| Compound | Symmetry | Case | Method | Remark | Result |
|---|---|---|---|---|---|
| ethylenediamine-mediated aqueous Si–N bond hydrolysis in the Si(NH₂)₃-N(SiH₃)₂ cluster model of SiN_x | - | 1 M etchant, 3 more waters treated explicitly, associative channel | B3LYP-D4/C-PCM | this method missed its lab check; probably overstates the barrier, as another protonated group would leave first; ωB97M-V's Si-N barriers are far below those from measured etch rates | G(top) − G(bottom) at 25 °C for the two points that set the ωB97M-V barrier 74.8 kJ mol⁻¹ |
| the gas-phase dissociative ionization e⁻ + Si(OH)2(OEt)2 → Si(OH)(OEt)2⁺ + OH + 2 e⁻ | - | - | PBE0-D3(BJ)//ωB97X-D3(BJ) | not checked against measurements | thermochemical threshold E_th(0 K) 11.77 eV |
| Σ49 (9-14)[11-2] symmetric tilt grain boundary in fcc Al | - | - | PBEsol | the same calculation in r2SCAN missed its lab check | grain boundary energy 0.605 J m-2 |
| hydrogen-terminated germanium (100) 2×1 surface with one hydrogen atom on every dimer atom | - | ordered monolayer of the alkyne C8H6 (Ge-H* + R-C≡CH → Ge-CH=CHR*, R = phenyl), surface density 3.13 molecules per nm², 2 in each cell | rev-vdW-DF2 | this kind of calculation missed its lab check | z_max(molecules) − z_max(uncoated surface), excluding H atoms 5.9 angstrom |
| orthorhombic Pd₅Al | Pnma, No. 62 | - | rev-vdW-DF2 | counts from a falsely ferromagnetic state of an element | harmonic formation enthalpy at 298 K -0.459 eV per atom |
| interstitial O atom in the vicinity of the a-Al₂O₃/a-InGa₃Zn₂O₈ interface | - | amorphous InGa₃Zn₂O₈ layer, 1.6 Å away from interface 2, bonded to 1 oxygen when the charge is +2, and to 2 gallium and 1 zinc when it is -2 | TASK | one site in one model; shallow levels aren't counted; includes a wider rearrangement of the stack | stable charge state at the a-InGa₃Zn₂O₈ VBM 2 e; charge state of lowest formation energy at the conduction band minimum of amorphous InGa₃Zn₂O₈ -2 e |
| unsupported (100) nanosheet comprising 6 cationic layers of orthorhombic Pca21-ZrO₂ | - | polar direction c, surface excess of 1 O per 26 Å² on each side, as peroxo species | r2SCAN+rVV10 | not checked against measurements; it may have no barrier to the lower form; only metastable | mean effective coordination number CN_eff for cation plane 1 from the top surface and its counterpart from the bottom surface 5.9; mean effective coordination number CN_eff for cation plane 2 from the top surface and its counterpart from the bottom surface 6.2; mean effective coordination number CN_eff for cation plane 3 from the top surface and its counterpart from the bottom surface 6.5 |
| nickel impurity at the Σ5 (210)[001] symmetric tilt boundary in fcc rhodium | - | substitutional at Rh site, 1.24 solute atoms/nm² | LDA | the functionals differ on the solute's moment | moment on the Ni solute atom 0.00 μB |
| ZrO₂ (polar orthorhombic Pca2₁) doped with Ba on 3.12% of the cation sublattice and charge-balanced by vacancies on 1.56% of O sites | - | Zr₃₁BaO₆₃ SQS supercell, one configuration, matched to the polar phase's (111) plane at -2% biaxial strain, own lowest-energy orientation | r2SCAN+rVV10 | - | mean atomic charge of Ba from Bader analysis 1.52 e; mean atomic charge of Zr from Bader analysis 2.68 e; mean atomic charge of O from Bader analysis -1.34 e |
| a free-standing (110) film of 6 cation layers cut from monoclinic (P21/c) HfO2 | - | bare | one-shot HSE06 on r2SCAN+rVV10 orbitals and geometries | not checked against measurements; the k-mesh can miss a band edge | average bulk-based EA of the two surfaces 1.15 eV |
| C adlayer on the Si-terminated t-MoSi₂(112) surface | - | lateral cell area: 1.24 nm² | r2SCAN+rVV10//rev-vdW-DF2 | not checked against measurements; the surface itself rearranges; may be far too high, as forms that rebuild the surface were set aside | average formation energy per adsorbate at a coverage of 7.3 nm⁻², relative to gas-phase CH₄ and H₂ 2.55 eV; average formation energy per adsorbate at a coverage of 8.9 nm⁻², relative to gas-phase CH₄ and H₂ 2.58 eV |
| the aqueous cleavage of the Si-H bond of SiH2F-H by OH⁻ | - | 3 further explicit waters, etchant at 1 mol/L, associative path | DLPNO-CCSD(T)/CBS//B3LYP-D4 plus ωB97M-V/SMD solvation | this method missed its lab check | Gibbs energy of activation at 25 °C taken as the largest increase from the reactants or any preceding minimum 61.7 kJ mol⁻¹; log10 of the Eyring rate constant per bond (s⁻¹) at 25 °C and 1 M etchant 2.0 |
| HF adsorbed on bare Co(0001) | - | coverage 1.19 per nm², intact | rev-vdW-DF2 | the same calculation in r2SCAN+rVV10 missed its lab check | adsorption energy E_ads (negative = exothermic) -0.16 eV |
| hydrogenated amorphous silicon nitride (SiN:H) with 20% H (modelled as Si44N62H26) | - | reaction Si-H + H2 → Si-H + H2 of one molecule with one Si-H bond, at one 1.47 Å bond picked for a low product, with the attacked Si bonded to 1 H and 3 N, and the leaving H to 1 Si | r2SCAN on r2SCAN+rVV10 geometries | not checked against measurements; the glass is a bond-switching model | pre-reactive complex energy relative to the separated reactants (free molecule and empty glass) -0.06 eV |
| cubic Si | Fd3̄m, No. 227 | uniaxial deformation normal to the (100) planes, Poisson effect suppressed | PBEsol | not checked against measurements | ideal strength with lateral strains fixed at zero (first peak in true stress) 27.1 GPa; engineering tensile strain at peak stress 30 % |
| amorphous SiO2 with 4.1 OH per nm² | - | etch step (*O)SiF3 + HCl(g) → *OH + SiClF3(g) (HCl breaking the last Si-O back bond; once the site has reacted with 2 HF), at a site where one Si atom starts bonded to F at 1.56, F at 1.57, F at 1.57, O at 1.60 Å, 1.45 nm² cell | RPBE//r2SCAN+rVV10 | r2SCAN+rVV10 missed its lab check on barriers; one patch of a glass that a learned potential made; one site of one small amorphous model; the surface is metastable, as it has a lower form | forward activation barrier starting from the adsorbed reactant 1.31 eV; transition-state energy vs. reactants at infinite separation 1.27 eV; reverse activation energy from the adsorbed products 1.14 eV |
| the reaction Ir(CH2CHCH2)2* → Ir(CH2CHCH2)(CH2CHCH)* + H* on Ir(211) | - | - | rev-vdW-DF2 | this method missed its lab check | activation energy from the adsorbed reactant 0.41 eV |
| gas-phase reaction In(SH)3 → In(SH)2 + SH | - | - | CCSD(T)//PBE0-D3(BJ) | not checked against measurements | bond dissociation enthalpy at 298 K 297.5 kJ mol⁻¹ |
| clean (010) surface of orthorhombic NiSi (Pnma, b < a and b < c) | - | reaction [C6H5N]H* + HfCl4 → [C6H5N]HfCl3* + HCl at a full inhibitor layer of aniline (bound by aniline → C6H6N* + H*; 2.7 per nm²), 10 Pa gas pressure, 1.13 nm² cell | transition-state theory on rev-vdW-DF2//r2SCAN+rVV10 | not checked against measurements; from a constrained structure, not a true saddle; the slab has a lower form; with estimated vibrations | Arrhenius activation energy of the reaction from the adsorbed state at 250 °C 1.98 eV; log10 of the first-order rate constant for reaction of the adsorbed species, in s⁻¹, at 250 °C -6.0; log10 of the reaction probability per impingement at T = 250 °C -15.2 |
| reaction Si(CH3)3(OC(CF3)(CHC(CF3)(O)))* → hfac* + Si(CH3)3* on Ru(0001) | - | hfac: hexafluoroacetylacetonate | harmonic transition-state theory on optB88-vdW//rev-vdW-DF2 | the same calculation in rev-vdW-DF2 missed its lab check on barriers | lg(k_fwd/s⁻¹) at 200 °C 0.6; lg(k_fwd/s⁻¹) at 300 °C 2.5; lg(k_fwd/s⁻¹) at 400 °C 3.9; log10 of the reverse rate constant in s⁻¹ at 300 °C, per site at unit coverages 4.1; log10 of the reactive sticking probability at 300 °C 0.0 |
| amorphous InGaZnO4 (cooled at 270 K/ps) | - | - | r²SCAN | a learned potential made the glass | fraction of 4-fold coordinated In atoms 3 %; fraction of 5-fold coordinated In atoms 48 %; fraction of 6-fold coordinated In atoms 48 %; fraction of 7-fold coordinated In atoms 1 % |
| pristine Cu(111) | - | reaction HfCp(NMe2)3 → Hf(C5H5)(NMe2)2* + NMe2* (HfCp(NMe2)3 = (cyclopentadienyl)tris(dimethylamido)hafnium) at a full inhibitor layer of butanethiol (bound by BuSH → C4H9S* + ½ H2; 6.1 per nm²), slab cell with a surface area of 1.48 nm² | r2SCAN+rVV10 | not checked against measurements; a surface atom is drawn up, over an unknown barrier; from a constrained structure, not a true saddle; includes a rearrangement of the surface; the inhibitors move aside, over an unknown barrier | E_TS − E(separated reactants) 2.75 eV; E_TS − E_IS, with the adsorbed state as initial state (IS) 3.24 eV; E_TS(inhibited) − E_TS(uninhibited), each at its best site 3.53 eV |
| tin-doped Hf₀.₅Zr₀.₅O₂, monoclinic P21/c polymorph, 6.25% cation-site doping | - | Hf₁₅Zr₁₅Sn₂O₆₄ SQS supercell, one configuration, matched to the polar phase's (111) plane at 0% biaxial strain, own lowest-energy orientation | PBEsol | not checked against measurements; the monoclinic phase is strongly distorted | ε_r^S (static, mean) 25.1; low-frequency clamped dielectric constant normal to the film, long axis at about 55° and twofold axis at about 55° to the normal, normal within its acute angle 21.8; mean optical dielectric constant 5.10; lowest principal clamped static permittivity ε^S 16.6; intermediate principal clamped static permittivity ε^S 23.7; maximum principal static dielectric constant, strain-clamped 34.9 |
| a-InGaZnO (In:Ga:Zn = 2:1:3) | - | Zn atom (bonded to 4 O; 3.72 Å from the defect) at interstitial H (charge +1; as a hydroxyl; nearest metals Zn at 2.4 Å, Zn at 2.4 Å, In at 2.7 Å, In at 2.8 Å and In at 2.8 Å) | HSE06 on r2SCAN geometries | such values missed their lab check; a learned potential made the glass | ⁶⁷Zn quadrupole coupling C_Q (eQV_zz/h) -21.0 MHz |
| β-Si₃N₄(0001) surface with 6.0 NH₂ and 6.0 NH groups per nm² | - | surface N atom (bonded to 2 H and Si, and to Hf of the adsorbate; donating an H bond to N; 0.2 Å above the adsorbate-free surface's top heavy atom) beside the adsorbed product of the step N-Hf(NEtMe)3* + N2H4 → N-Hf(NEtMe)2(NHNH2)* + HNEtMe (earlier: Hf(NEtMe)4 binds at N-H and loses NEtMe as HNEtMe), adsorbate coverage of 0.67 per nm² | r2SCAN ΔSCF on r2SCAN+rVV10 geometries | its lab check passed, but had no case like this; the product may have lower forms | N 1s binding energy (referenced to the vacuum level of the adsorbate-free surface, calibrated to one measured line) 402.21 eV; N 1s CLS relative to the substrate component 1.79 eV; initial-state N 1s chemical shift referenced to the substrate signal 1.17 eV; final-state contribution to the N 1s core-level shift relative to the substrate peak 0.62 eV |
| ZrO₂ (polar orthorhombic Pca2₁) doped with Y on 6.25% of the cation sublattice and charge-balanced by vacancies on 1.56% of O sites | - | (001) layer under equibiaxial strain of +1%, one Zr₃₀Y₂O₆₃ special quasi-random cell, domain-wall-free switching with interchange of spacer and polar sublayers | r2SCAN+rVV10 | this method missed its lab check; real films switch at far lower fields | intrinsic E_c from the steepest slope of the path (forward) 13.7 MV/cm; intrinsic coercive field for backward switching, from the steepest slope of the energy path 33.3 MV/cm |
| Si substituting for Co at the coincidence interface of Si-terminated CoSi2(111) with Si-terminated 3C-SiC(111) | - | one antisite atom per 1.10 nm², matched at 9:13 surface cells, rotated by 13.9°, SiC strained by 1.5% and 1.5% | PBEsol | the same calculation in r2SCAN missed its lab check; an idealized interface, with no sites tried inside the SiC | Rice–Wang cohesion change ΔW_sep per antisite atom on the CoSi₂ fracture surface (negative means embrittling, positive means strengthening) -1.38 eV |
| otherwise H-covered Si(001)-2×1 | - | reaction Ge2H6(g) → GeH3* + GeH3* (dissociative adsorption; GeH3 goes to the Si atom and GeH3 to the As atom) at the two atoms of one dimer (bare Si and bare As), 2.36 nm² cell | transition-state theory on HSE06-D3(BJ)//r2SCAN+rVV10 with a ωB97M-V cluster correction | r2SCAN+rVV10 missed its lab check on barriers | decadic logarithm of the rate per available site in 1/s, from the gas phase over the barrier, at 1 Torr and 400 °C 0.1; decadic logarithm of the rate per available site in 1/s, from the gas phase over the barrier, at 1 Torr and 600 °C 0.7; decadic logarithm of the rate per available site in 1/s, from the gas phase over the barrier, at 1 Torr and 800 °C 1.0; decadic logarithm of the rate per available site in 1/s, from the gas phase over the barrier, at 1 Torr and 1000 °C 1.3; log₁₀ of the first-order rate constant for reaction from the adsorbed state, in s⁻¹, at 400 °C 7.1; log₁₀ of the first-order rate constant for reaction from the adsorbed state, in s⁻¹, at 600 °C 8.3 |
| substoichiometric polar Pca2_1 HfO₂ with uncompensated oxygen vacancies occupying 1.56% of the O sublattice | - | (001) film at -2% biaxial strain, Hf32O63 cell, lowest unconstrained path found for polarization reversal in 32 formula units | HSE06 on r2SCAN+rVV10 geometries | not checked against measurements; a path that begins at a vacancy wasn't tried | ferroelectric switching barrier 36.2 meV per formula unit |
| a free-standing (011) film of 6 cation layers cut from monoclinic (P21/c) Hf0.5Zr0.5O2 | - | Hf and Zr in alternate planes, bare | r2SCAN+rVV10 | not checked against measurements | vertical distance from cation layer 1 to cation layer 2, counted from the surface and averaged over the upper and lower faces 1.258 angstrom; vertical distance from cation layer 2 to cation layer 3, counted from the surface and averaged over the upper and lower faces 2.294 angstrom; vertical distance from cation layer 3 to cation layer 4, counted from the surface and averaged over the upper and lower faces 1.448 angstrom |
| F on O's site in amorphous In-Ga-Zn oxide (In:Ga:Zn = 3:2:1) | - | at an O site originally bonded to Ga at 1.88 Å, Ga at 1.89 Å, In at 2.25 Å, In at 2.29 Å, Fermi level at the conduction band minimum, against ½F2 and ½O2 | HSE06 | a learned potential made the glass; not checked against measurements; one site in one model; includes a lasting rearrangement of the glass | E_f (q = -1) 0.80 eV |
| wurtzite GaN | P63mc | Na migration by the interstitial mechanism, path: the lowest for long-range travel along one line, charge +1 | r²SCAN | not checked against measurements | lowest eigenvalue of the saddle-point elastic dipole tensor relative to the orientation-averaged ground state (positive for lattice expansion) -2.0 eV; middle eigenvalue of ΔP = P_saddle − ⟨P_ground state⟩, with ⟨ ⟩ the average over orientations (positive for lattice expansion) 9.8 eV; highest principal value of the activation elastic dipole tensor (saddle point minus orientation-averaged ground state, positive for expansion) 9.8 eV |